Simulation summary

| crystal | space group | system | functional | result | measured |
|---|---|---|---|---|---|
| Ir2Si | Pnma | Sb substituting for Si, 1 in 8 | PBEsol | density of states within about 0.4 eV of the Fermi level 0.513 states/eV per atom | - |
| YMnCrSi$_2$ | I$\bar{4}$m2, #119 | La$_\text{Y}$, substituted fraction x = 1/5 | PBEsol | density of states within about 0.4 eV of the Fermi level 0.897 states/eV per atom; spin polarisation near the Fermi level -6.29 %; net spin moment of the cell 0.877 μB; largest spin moment on one atom 2.249 μB | - |
| RuCo$_2$NiPtAl$_5$ | Amm2, #38 | - | HSE06 | density of states within about 0.4 eV of the Fermi level 0.283 states/eV per atom | - |
| SiBi3O7 | P63 | - | HISS | density of states within about 0.4 eV of the Fermi level 0.318 states/eV per atom | - |
| Ta$_6$W$_5$Al | C2/m, #12 | Re$_\text{W}$ (site 3 of 3), substituted fraction x = 1/10 | LDA | density of states within about 0.4 eV of the Fermi level 0.604 states/eV per atom | - |
| CaIrO3 | P6322 | N substituting for O, 1 in 18 | r2SCAN | density of states within about 0.4 eV of the Fermi level 0.352 states/eV per atom | - |
| MgZr$_6$Sn | P$\bar{6}$m2, #187 | Ta$_\text{Zr}$ (site 1 of 2), substituted fraction x = 1/18 | r2SCAN | density of states within about 0.4 eV of the Fermi level 0.777 states/eV per atom | - |
| PtPd$_4$Cu$_3$ | Pmma, #51 | neutral V$_\text{Pt}$, 32 atoms/cell | BEEF-vdW | density of states within about 0.4 eV of the Fermi level 0.956 states/eV per atom | - |
| Nb$_5$Ir$_7$ | Pmm2, #25 | - | MS0 | density of states within about 0.4 eV of the Fermi level 0.776 states/eV per atom | - |
| K$_4$W$_2$OCl$_{10}$ | I4/mmm, #139 | - | HSE06 | density of states within about 0.4 eV of the Fermi level 0.302 states/eV per atom | - |
| CuAl2-type Ta$_2$Ni | - | - | WC | density of states within about 0.4 eV of the Fermi level 0.931 states/eV per atom | - |
| Sc$_4$Ni$_4$GaSi$_3$ | P2/m, #10 | - | AM05 | density of states within about 0.4 eV of the Fermi level 0.734 states/eV per atom | - |
| LaAu$_5$Ga$_2$Sn | P4/mmm, #123 | Zn$_\text{Ga}$, substituted fraction x = 1/8 | r2SCAN+SOC | density of states within about 0.4 eV of the Fermi level 0.390 states/eV per atom | - |
| FePt3 | P4/mmm | - | PBEsol | density of states within about 0.4 eV of the Fermi level 0.931 states/eV per atom; largest spin moment on one atom 3.297 μB | FePt3 (Pm-3m): ordered moment 3.3 μB (for Fe) |
| WTiMo2Te8 | P-6m2 | - | HSE06 | density of states within about 0.4 eV of the Fermi level 0.120 states/eV per atom | - |
| Hf2Zr2GaSi | C2 | - | HSE06 | density of states within about 0.4 eV of the Fermi level 0.574 states/eV per atom; shear modulus (Hill average) 90.89 GPa; Young's modulus (Hill average) 220.8 GPa; highest zone-centre vibration of the computed cell 309.5 cm⁻¹; energy of mixing from Zr4GaSi and Hf4GaSi in the I422 structure 1.218 meV/atom; Poisson's ratio (Hill average) 0.215 | - |